DFT results

Calculations on tris(methylcyclopentadienyl)yttrium adsorbed on a full inhibitor layer of butanethiol (bound by BuSH → C4H9S* + ½ H2; 5.6 per nm²) on TiN (100), bare (1.78 nm² cell) with r2SCAN+rVV10 (remark: its electronic state is in doubt; the reference layer relaxed to a lower form) yield a shortest distance from the molecule's Y to an inhibitor's H of 2.78 Å, a height of the precursor's Y above the undisturbed layer's top heavy atom of 3.5 Å and a net Bader charge of the adsorbed molecule of 0.01 e. With transition-state theory on ωB97M-V//r2SCAN+rVV10, we obtain for the reaction O-H* + HfCl4 → O-HfCl3* + HCl at a full inhibitor layer of (dimethylamino)trimethylsilane (bound by SiMe3(NMe2) + H* → SiC3H9* + C2H7N; 3.1 per nm²), less one molecule per cell, on hydroxylated monoclinic HfO2(-111), with 2.3 terminal OH and 2.3 bridging OH per nm² (1.31 nm² cell, gas at 10 Pa) (remark: not checked against measurements; from a constrained structure, not a true saddle; the reference layer relaxed to a lower form; with estimated vibrations) a Arrhenius activation energy of the reaction from the adsorbed state (250 °C) of 1.57 eV, a log10 of the rate constant of the reaction from the adsorbed state in s⁻¹ (250 °C) of -1.4 and a log10 of the reaction probability per collision (250 °C) of 0.0. Calculations on the reaction O-H* + HfCl4 → O-HfCl3* + HCl at a full inhibitor layer of bis(dimethylamino)dimethylsilane (bound by SiMe2(NMe2)2 + H* → SiC4H12N* + C2H7N; 1.4 per nm²), less one molecule per cell, on Cu₂O(100) surface bearing 5.6 bridging OH groups per nm², representing the native oxide of copper (1.43 nm² cell, gas at 10 Pa) with transition-state theory on optB88-vdW//r2SCAN+rVV10 (remark: not checked against measurements; from a constrained structure, not a true saddle; the true top may be higher; with estimated vibrations) yield a log10 of the net rate per site in s⁻¹, ignoring competing reactions (150 °C) of 4.1, a log10 of the net rate per site in s⁻¹, ignoring competing reactions (250 °C) of 4.1 and a log10 of the net rate per site in s⁻¹, ignoring competing reactions (350 °C) of 4.1. Calculations on the reaction O-H* + Ru(EtCp)2 → O-Ru(EtCp)* + EtCpH (Ru(EtCp)2 = bis(ethylcyclopentadienyl)ruthenium) at a full inhibitor layer of acetylacetone (enol) (bound by Hacac + OH* → C5H7O2* + H2O; 2.5 per nm²) on disordered RuO₂ adlayer on Ru(0001) with surface OH coverage of 3.8 per nm² (model of native RuOx on Ru) (1.57 nm² cell, gas at 10 Pa) with transition-state theory on rev-vdW-DF2//r2SCAN+rVV10 (remark: not checked against measurements; its electronic state is in doubt; one patch of a glass that a learned potential made; with estimated vibrations) yield a Arrhenius activation energy of the reaction from the adsorbed state (250 °C) of 3.50 eV, a log10 of the rate constant of the reaction from the adsorbed state in s⁻¹ (250 °C) of -21.1, a log10 of the reverse rate constant in s⁻¹ (250 °C) of 8.5 and a log10 of the reaction probability per collision (250 °C) of -29.4. Calculations on MoCl5 adsorbed on a full inhibitor layer of (dimethylamino)trimethylsilane (bound by SiMe3(NMe2) → SiC5H14N* + ½ H2; 2.2 per nm²), less one molecule per cell, on bare Ru(10-10) (0.92 nm² cell) with transition-state theory on r2SCAN+rVV10 (remark: not checked against measurements; r2SCAN+rVV10's magnetism here may be an artefact; the inhibitors move aside, over an unknown barrier; with estimated vibrations) yield a Arrhenius activation energy of molecular desorption (400 °C) of 6.27 eV, a log10 of the prefactor of molecular desorption in s⁻¹ (400 °C) of 19.1, a log10 of the rate constant of molecular desorption in s⁻¹ (250 °C) of -41.3, a log10 of the rate constant of molecular desorption in s⁻¹ (400 °C) of -27.8 and a log10 of the rate constant of molecular desorption in s⁻¹ (550 °C) of -19.3. With optB88-vdW//r2SCAN+rVV10, we obtain for the reaction Si(nPr)(OMe)3 → C6H15O3Si* + H* (by C-H scission, with the H going to the surface's N; Si(nPr)(OMe)3 = trimethoxy(propyl)silane) on bare cubic TaN(100), distorted (1.54 nm² cell) (remark: not checked against measurements; a structure isn't fully relaxed; its electronic state is in doubt; the ideal slab's distortion is peculiar to this cell) a reaction energy (from the separated reactants to the adsorbed products) of -2.45 eV. With rev-vdW-DF2//r2SCAN+rVV10, we obtain for the reaction HfCl4 → HfCl3* + Cl* at a full inhibitor layer of butanethiol (bound by BuSH → C4H9S* + ½ H2; 5.6 per nm²), less one molecule per cell, on Cu(110) (clean surface) (1.08 nm² cell) (remark: not checked against measurements; the inhibitors move aside, over an unknown barrier) a reaction energy (from the separated reactants to the adsorbed products) of -1.03 eV. With ωB97M-V//r2SCAN+rVV10, we obtain for HfCl4 adsorbed on a full inhibitor layer of (dimethylamino)trimethylsilane (bound by SiMe3(NMe2) → SiC3H9* + C2H6N*; 0.7 per nm²) on dried amorphous SiO2, with strained, exposed Si and 1.4 free OH per nm² (1.45 nm² cell) (remark: not checked against measurements; one patch of a glass that a learned potential made; the slab has a lower form) a molecular adsorption energy (negative if bound) of -1.06 eV. With HSE06-D3(BJ)//r2SCAN+rVV10, we obtain for the reaction Ru(dmbd)(CO)3 → RuC9H10O3* (in which the surface's O-H bond parts; Ru(dmbd)(CO)3 = tricarbonyl(2,3-dimethylbutadiene)ruthenium) on hydroxylated hexagonal La2O3(0001), with 10.0 OH per nm² (1.20 nm² cell) (remark: not checked against measurements; the slab has a lower form; the surface has many forms, and lower ones may exist) a reaction energy (from the separated reactants to the adsorbed products) of -1.44 eV. Calculations on HfCl4 adsorbed on a full inhibitor layer of bis(dimethylamino)dimethylsilane (bound by SiMe2(NMe2)2 + H* → SiC4H12N* + C2H7N; 2.0 per nm²), less one molecule per cell, on amorphous MoO3 with 4.1 OH per nm² (a model of molybdenum's native oxide) (1.46 nm² cell) with transition-state theory on r2SCAN+rVV10 (remark: not checked against measurements; one patch of a glass that a learned potential made; with estimated vibrations) yield a Arrhenius activation energy of molecular desorption (250 °C) of 1.20 eV, a log10 of the prefactor of molecular desorption in s⁻¹ (250 °C) of 17.8, a log10 of the rate constant of molecular desorption in s⁻¹ (150 °C) of 3.5, a log10 of the rate constant of molecular desorption in s⁻¹ (250 °C) of 6.2 and a log10 of the rate constant of molecular desorption in s⁻¹ (350 °C) of 8.1. With r2SCAN+rVV10, we obtain for the reaction Hf(NMe2)4 → C8H23HfN4* + H* (by C-H scission; Hf(NMe2)4 = tetrakis(dimethylamido)hafnium) at a full inhibitor layer of dichlorodimethylsilane (bound by SiMe2Cl2 → SiC2H6* + 2 Cl*; 2.0 per nm²), less one molecule per cell, on W(110) (clean surface) (1.48 nm² cell) (remark: not checked against measurements) a transition-state energy (relative to the separated reactants) of -0.73 eV, an activation barrier (from the adsorbed state) of 0.37 eV, a shift of the transition-state energy by the inhibitor (inhibited less uninhibited surface, each at its best site) of 2.89 eV and a reaction energy (from the separated reactants to the adsorbed products) of -1.03 eV. With transition-state theory on optB88-vdW//r2SCAN+rVV10 (no better than guessing on published processes), we obtain for the initial uptake of MoF6 with no inhibitor on bare Rh(111) versus amorphous Si₃N₄ with surface densities of 4.3 nm⁻² NH₂ and 4.3 nm⁻² NH (precursor at 10 Pa) (remark: r2SCAN+rVV10 missed its lab check on sticking probabilities; first steps on ideal surfaces, not a film's selectivity; one patch of a glass that a learned potential made; the limits are for a further step that takes 1 s or no time; the slab has a lower form; this approach missed its lab check on selectivity) a lower limit of log10 of the uptake rate on Rh(111) over that on Si3N4 (250 °C) of -9.5, a lower limit of log10 of the uptake rate on Rh(111) over that on Si3N4 (400 °C) of -9.6, a lower limit of log10 of the uptake rate on Rh(111) over that on Si3N4 (550 °C) of -10.8, a upper limit of log10 of the uptake rate on Rh(111) over that on Si3N4 (250 °C) of 0.5, a upper limit of log10 of the uptake rate on Rh(111) over that on Si3N4 (400 °C) of 1.6 and a upper limit of log10 of the uptake rate on Rh(111) over that on Si3N4 (550 °C) of 1.8.